Computed values

harmonic transition-state theory on optB88-vdW//rev-vdW-DF2 run on reaction Si2H6* → 2 SiH3* on Co/Si-terminated CoSi(100) precovered with 0.6 iPr-dad per nm², 1.56 nm² cell, iPr-dad: 1,4-diisopropyl-1,4-diazabutadiene (remark: the same calculation in rev-vdW-DF2 missed its lab check on clean surfaces' barriers; it may split as it lands) finished: log10(kf/s⁻¹) at 200 °C = 5.4, log10(kf/s⁻¹) at 300 °C = 6.6, log10(kf/s⁻¹) at 400 °C = 7.4
harmonic transition-state theory on rev-vdW-DF2 run on dissociation of cyclo[C(CH3)CH2CH2CH2CH2]* into cyclo[C(CH3)CH2CH2CH2CH]* and H* on Sc/Si-terminated ScSi(010) (c < a < b setting) (remark: this method missed its lab check on barriers) finished: log10(kf/s⁻¹) at 200 °C = 6.3, log10(kf/s⁻¹) at 300 °C = 7.5, log10(kf/s⁻¹) at 400 °C = 8.4, log10 of the backward rate constant in site⁻¹ s⁻¹ at 300 °C and unit coverages = 7.6
harmonic transition-state theory on optB88-vdW//rev-vdW-DF2 run on the reaction CH2CCH* → CH2C* + CH* on Al-terminated Ni2Al3(10-11) (remark: the same calculation in rev-vdW-DF2 missed its lab check on barriers; a much lower path may exist) finished: log10(kf/s⁻¹) at 200 °C = -7.4, log10(kf/s⁻¹) at 300 °C = -3.8, log10(kf/s⁻¹) at 400 °C = -1.3, log10 of the backward rate constant in site⁻¹ s⁻¹ at 300 °C and unit coverages = -11.4
harmonic transition-state theory on r2SCAN+rVV10//rev-vdW-DF2 run on Si3H8(ads) → SiH3SiHSiH3(ads) + H(ads) on Si-terminated PtSi(011), axes b < a < c, at an Cl precoverage of 6.3 nm⁻², 1.58 nm² cell (remark: the same calculation in rev-vdW-DF2 missed its lab check on clean surfaces' barriers; the surface itself rearranges) finished: log10(kf/s⁻¹) at 200 °C = 2.6, log10(kf/s⁻¹) at 300 °C = 3.9, log10(kf/s⁻¹) at 400 °C = 4.9, log10 of the backward rate constant in site⁻¹ s⁻¹ at 300 °C and unit coverages = 7.3, log10 γ (reaction probability per gas-phase collision with the surface, no blocking by the layer, 300 °C) = -9.7
harmonic transition-state theory on RPBE//rev-vdW-DF2 run on the reaction AlI3* → AlI2* + I* on Al/Sc-terminated Al3Sc(111) precovered with 2.5 acac per nm², 2.03 nm² cell, acac: acetylacetonate (remark: the layer rearranges into a higher form than its reference, and a lower one may exist; an adsorbed state may be short-lived; may be too fast, as any rise to the separated fragments isn't counted; the reactant is unbound in this method, so this means little) finished: log10(kf/s⁻¹) at 200 °C = 11.7, log10(kf/s⁻¹) at 300 °C = 11.8, log10(kf/s⁻¹) at 400 °C = 11.8
harmonic transition-state theory on r2SCAN+rVV10//rev-vdW-DF2 run on dissociation of SiH3Cl* into SiH3* and Cl* on the Si-terminated HfSi(210) surface (lattice parameters b < c < a) (remark: the same calculation in rev-vdW-DF2 missed its lab check on barriers; it probably has a faster way to split) finished: log10(kf/s⁻¹) at 200 °C = 12.4, log10(kf/s⁻¹) at 300 °C = 12.5, log10(kf/s⁻¹) at 400 °C = 12.5, log10 of the backward rate constant in site⁻¹ s⁻¹ at 300 °C and unit coverages = 7.9, log10 of the reactive uptake coefficient per gas-surface collision at T = 300 °C = 0.0
harmonic transition-state theory on RPBE//rev-vdW-DF2 run on splitting of surface-bound CH3CH(CH3)OH into surface-bound CH3CH(CH2)OH and one hydrogen adatom on ruthenium (0001) precovered with methylcyclopentadienyl at an areal density of 1.9 nm⁻², 1.59 nm² cell (remark: may be too fast, as any rise to the separated fragments isn't counted; the reactant is unbound in this method, so this means little) finished: log10(kf/s⁻¹) at 200 °C = 1.1, log10(kf/s⁻¹) at 300 °C = 3.0, log10(kf/s⁻¹) at 400 °C = 4.4
harmonic transition-state theory on optB88-vdW//rev-vdW-DF2 run on SiCl2N(CH3)2* fragmentation step giving N(CH3)2* + SiCl2* on a Ti5Si3(0001) slab with an Si/Ti mixed termination (remark: the same calculation in rev-vdW-DF2 missed its lab check on barriers; the program warned about an electronic state) finished: log10(kf/s⁻¹) at 200 °C = 0.1, log10(kf/s⁻¹) at 300 °C = 2.6, log10(kf/s⁻¹) at 400 °C = 4.3, log10 of the backward rate constant in site⁻¹ s⁻¹ at 300 °C and unit coverages = 0.5
harmonic transition-state theory on optB88-vdW//rev-vdW-DF2 run on step Ir(C8H12)* → Ir* + C8H12* on Ir(100), cod: 1,5-cyclooctadiene (remark: the same calculation in rev-vdW-DF2 missed its lab check on barriers; a much lower path may exist; no saddle was found on the path) finished: log10(kf/s⁻¹) at 200 °C = -0.4, log10(kf/s⁻¹) at 300 °C = 2.0, log10(kf/s⁻¹) at 400 °C = 3.8, log10 of the backward rate constant in site⁻¹ s⁻¹ at 300 °C and unit coverages = 6.5
harmonic transition-state theory on optB88-vdW//rev-vdW-DF2 run on NH3* + I* → NH2* + HI* on Al/Cu-terminated η2-CuAl(001) (b < c < a setting) (remark: the same calculation in rev-vdW-DF2 missed its lab check on barriers; a lower minimum lies just before the saddle) finished: log10 of the forward rate constant in s⁻¹ at 200 °C, per site at unit coverages = -4.9, log10 of the forward rate constant in s⁻¹ at 300 °C, per site at unit coverages = -1.6, log10 of the forward rate constant in s⁻¹ at 400 °C, per site at unit coverages = 0.8
harmonic transition-state theory on r2SCAN+rVV10//rev-vdW-DF2 run on the reaction Al(CH3)2* + RhCl(CO)2* → Al(CH3)2Cl* + Rh(CO)2* on Rh(211) (remark: the same calculation in rev-vdW-DF2 missed its lab check on barriers; the slab's lower magnetic state isn't used; further bonds break past the saddle) finished: log10 of the forward rate constant in s⁻¹ at 200 °C, per site at unit coverages = 9.5, log10 of the forward rate constant in s⁻¹ at 300 °C, per site at unit coverages = 10.0, log10 of the forward rate constant in s⁻¹ at 400 °C, per site at unit coverages = 10.3, log10 of the backward rate constant in site⁻¹ s⁻¹ at 300 °C and unit coverages = 10.5
harmonic transition-state theory on r2SCAN+rVV10//rev-vdW-DF2 run on the reaction MoBr4* + SiI3* → MoBr3* + SiBrI3* on Mo/Si-terminated tetragonal MoSi2(110) (remark: the same calculation in rev-vdW-DF2 missed its lab check on barriers) finished: log10 of the forward rate constant in s⁻¹ at 200 °C, per site at unit coverages = 0.1, log10 of the forward rate constant in s⁻¹ at 300 °C, per site at unit coverages = 2.5, log10 of the forward rate constant in s⁻¹ at 400 °C, per site at unit coverages = 4.2, log10 of the backward rate constant in site⁻¹ s⁻¹ at 300 °C and unit coverages = 13.1
harmonic transition-state theory on optB88-vdW//rev-vdW-DF2 run on elementary step SiH2Cl2* → SiHCl2* + H* on the Si termination of Mo3Si(110) at 5.9 nm⁻² I precoverage, 1.35 nm² cell (remark: the same calculation in rev-vdW-DF2 missed its lab check on clean surfaces' barriers; an adsorbed state may be short-lived) finished: log10(kf/s⁻¹) at 200 °C = -0.4, log10(kf/s⁻¹) at 300 °C = 1.7, log10(kf/s⁻¹) at 400 °C = 3.2, log10 of the backward rate constant in site⁻¹ s⁻¹ at 300 °C and unit coverages = 12.9
harmonic transition-state theory on optB88-vdW//rev-vdW-DF2 run on reaction H2* + Cl* → HCl* + H* on Ni-terminated δ-Ni2Si(100) (axes b < a < c) precovered with 5.7 Cl per nm², 1.05 nm² cell (remark: the same calculation in rev-vdW-DF2 missed its lab check on clean surfaces' barriers) finished: log10 of the forward rate constant in s⁻¹ at 200 °C, per site at unit coverages = 2.2, log10 of the forward rate constant in s⁻¹ at 300 °C, per site at unit coverages = 4.0, log10 of the forward rate constant in s⁻¹ at 400 °C, per site at unit coverages = 5.3
harmonic transition-state theory on RPBE//rev-vdW-DF2 run on CH3N(CH3)CH2CH2NCH2* fragmentation step giving CH3N(CH3)CH2CH2N* + CH2* on a CoSi2(110) slab with an Co/Si mixed termination finished: log10(kf/s⁻¹) at 200 °C = 4.0, log10(kf/s⁻¹) at 300 °C = 5.6, log10(kf/s⁻¹) at 400 °C = 6.7, log10 of the backward rate constant in site⁻¹ s⁻¹ at 300 °C and unit coverages = -2.6, log10 of the reactive uptake coefficient per gas-surface collision at T = 300 °C = -6.7
harmonic transition-state theory on RPBE//rev-vdW-DF2 run on reaction IrCl3* + H* → IrCl2* + HCl* on Si-terminated IrSi(011) (axes b < a < c) precovered with 12.7 H per nm², 1.57 nm² cell (remark: it may split as it lands; the layer rearranges into a higher form than its reference, and a lower one may exist; a lower path may have been missed; may be too fast, as any rise to the separated fragments isn't counted) finished: log10 of the forward rate constant in s⁻¹ at 200 °C, per site at unit coverages = 5.2, log10 of the forward rate constant in s⁻¹ at 300 °C, per site at unit coverages = 6.7, log10 of the forward rate constant in s⁻¹ at 400 °C, per site at unit coverages = 7.8
harmonic transition-state theory on r2SCAN+rVV10//rev-vdW-DF2 run on SiH3OCH3* scission to SiH2OCH3* + H* on Si-terminated ZrSi2 (021) (axis convention c < a < b) (remark: the same calculation in rev-vdW-DF2 missed its lab check on barriers) finished: log10(kf/s⁻¹) at 200 °C = 9.4, log10(kf/s⁻¹) at 300 °C = 10.2, log10(kf/s⁻¹) at 400 °C = 10.8, log10 of the backward rate constant in site⁻¹ s⁻¹ at 300 °C and unit coverages = -0.7, log10 of the reactive uptake coefficient per gas-surface collision at T = 300 °C = -0.1
harmonic transition-state theory on optB88-vdW//rev-vdW-DF2 run on reaction Hf(CH3O)(MeCp)2(CH3)* → Hf(MeCp)2(CH3)* + CH3O* on Hf/N-terminated HfN(100) (remark: the same calculation in rev-vdW-DF2 missed its lab check on barriers) finished: log10(kf/s⁻¹) at 200 °C = 0.8, log10(kf/s⁻¹) at 300 °C = 2.7, log10(kf/s⁻¹) at 400 °C = 4.1, log10 of the backward rate constant in site⁻¹ s⁻¹ at 300 °C and unit coverages = 4.8, log10 of the reactive uptake coefficient per gas-surface collision at T = 300 °C = 0.0
harmonic transition-state theory on r2SCAN+rVV10//rev-vdW-DF2 run on surface reaction Al(C2H5)3F* + ZrF3* → Al(C2H5)2F* + Zr(C2H5)F3* on Al-terminated D0_23-ZrAl3(110) (remark: the same calculation in rev-vdW-DF2 missed its lab check on barriers; the path's real top is probably higher; only an estimate, as no saddle converged) finished: log10 of the forward rate constant in s⁻¹ at 200 °C, per site at unit coverages = 11.4, log10 of the forward rate constant in s⁻¹ at 300 °C, per site at unit coverages = 11.6, log10 of the forward rate constant in s⁻¹ at 400 °C, per site at unit coverages = 11.8, log10 of the backward rate constant in site⁻¹ s⁻¹ at 300 °C and unit coverages = 3.3
harmonic transition-state theory on rev-vdW-DF2 run on reaction Ni(EtCp)* → Ni* + (EtCp)* on Al-terminated NiAl(100) (remark: this method missed its lab check on barriers) finished: log10(kf/s⁻¹) at 200 °C = -1.4, log10(kf/s⁻¹) at 300 °C = 0.9, log10(kf/s⁻¹) at 400 °C = 2.6, log10 of the backward rate constant in site⁻¹ s⁻¹ at 300 °C and unit coverages = 0.7
harmonic transition-state theory on r2SCAN+rVV10//rev-vdW-DF2 run on reaction Al(acac)(CH3)* → Al(CH3)* + acac* on Al/Cu-terminated θ-CuAl2(101), acac: acetylacetonate (remark: the same calculation in rev-vdW-DF2 missed its lab check on barriers; a much lower path may exist; DFT didn't follow the whole path) finished: log10(kf/s⁻¹) at 200 °C = -0.5, log10(kf/s⁻¹) at 300 °C = 2.2, log10(kf/s⁻¹) at 400 °C = 4.2, log10 of the backward rate constant in site⁻¹ s⁻¹ at 300 °C and unit coverages = 6.2
harmonic transition-state theory on rev-vdW-DF2 run on surface-bound SiCl2N(C(CH3)(NCH(CH3)2))(CH(CH3)2) splitting into surface-bound iPr-amd and SiCl2 on NiSi(010) with Ni/Si termination (axes b < a < c), iPr-amd: N,N'-diisopropylacetamidinate (remark: this method missed its lab check on barriers; the surface itself rearranges) finished: log10(kf/s⁻¹) at 200 °C = 7.3, log10(kf/s⁻¹) at 300 °C = 8.4, log10(kf/s⁻¹) at 400 °C = 9.1, log10 of the backward rate constant in site⁻¹ s⁻¹ at 300 °C and unit coverages = 0.5
harmonic transition-state theory on r2SCAN+rVV10//rev-vdW-DF2 run on MoO2I2(ads) → MoO2I(ads) + I(ads) on Mo(110) at a CO precoverage of 10.7 nm⁻², 1.12 nm² cell (remark: the same calculation in rev-vdW-DF2 missed its lab check on clean surfaces' barriers; the layer rearranges into a higher form than its reference, and a lower one may exist; the barrier may be too high, as the path starts above the reactants' lowest state; the saddle has no imaginary mode on a rigid slab; may be too fast, as any rise to the separated fragments isn't counted) finished: log10(kf/s⁻¹) at 200 °C = -3.1, log10(kf/s⁻¹) at 300 °C = -0.4, log10(kf/s⁻¹) at 400 °C = 1.5
harmonic transition-state theory on RPBE//rev-vdW-DF2 run on SiH3Cl* → SiH3* + Cl* on F-precovered, Si-terminated tetragonal WSi2(112) (16.9 F/nm²), 1.24 nm² cell (remark: the surface itself rearranges; the layer has a lower arrangement that the search missed; the layer rearranges into a higher form than its reference, and a lower one may exist; may include a further rebuilding of the surface; the reactant is unbound in this method, so this means little) finished: log10(kf/s⁻¹) at 200 °C = -44.2, log10(kf/s⁻¹) at 300 °C = -34.5, log10(kf/s⁻¹) at 400 °C = -27.7